Calculated properties

formula; system; functional; remark; surface-normal component of the infrared intensity per cell [km/mol]
(101) face of α-cristobalite SiO2 bearing 2.4 –OSi(CH3)3 and 2.4 –OH groups per square nanometer; band of the C-H stretch of CH3 bonded to Si (one mode per cell) at the reacting site after the step O-H* + HfCl4 → O-HfCl3* + HCl, cell area 1.6 nm²; r2SCAN+rVV10; "not checked against measurements; one of several forms of this termination; the product may have lower forms"; 0.6